{"formula": "a-Si3N4 with 4.3 NH2/nm² and 4.3 NH/nm²", "case": "reaction [C5HF6O2]* + MoCl5 → Cl* + [C5HF6O2]MoCl4 at a full inhibitor layer of hexafluoroacetylacetone (enol) (bound by Hhfac + NH2* → C5HO2F6* + NH3; 1.7 per nm²), 1.16 nm² cell", "xc": "r²SCAN+rVV10", "remark": "not checked against measurements; a higher saddle may lie on the way; its edge-sharing tetrahedra may be unusually reactive; one patch of a glass that a learned potential made; the slab has a lower form", "transition-state energy (relative to the separated reactants) [eV]": 1.80, "activation barrier (from the adsorbed state) [eV]": 2.46}
{"formula": "gas-phase dissociation SiHMe2Cl → SiHMeCl + CH3", "xc": "CCSD(T)//ωB97X-D3(BJ)", "remark": "not checked against measurements", "bond dissociation energy at 0 K [eV]": 3.93}
{"formula": "NiAl(110)/O-terminated α-quartz SiO2(0001) coincidence interface with P substituted on Ni sites", "case": "one solute atom per 1.74 nm², matched at 15:8 surface cells, rotated by 30°, SiO2 strained by 2.9% and 0.8%", "xc": "RPBE", "remark": "the same calculation in r2SCAN missed its lab check; an idealized interface, with no sites tried inside the SiO2; the partner has distorted; the fracture surfaces are metastable; the conductor would break within itself first; the bare oxygen-rich face may have a lower form", "Rice-Wang change in the work of separation per solute atom (negative if embrittling) (solute on the NiAl fracture surface) [eV]": -0.10}
{"formula": "dissociation of adsorbed TiF2 into TiF* and F* on Al-terminated Al3Ti(110)", "xc": "harmonic transition-state theory on rev-vdW-DF2", "remark": "this method missed its lab check on barriers", "log10 of the forward rate constant in s⁻¹ (200 °C)": 2.4, "log10 of the forward rate constant in s⁻¹ (300 °C)": 4.4, "log10 of the forward rate constant in s⁻¹ (400 °C)": 5.8, "log10 of the backward rate constant in s⁻¹ (300 °C, per site at unit coverages)": 9.6}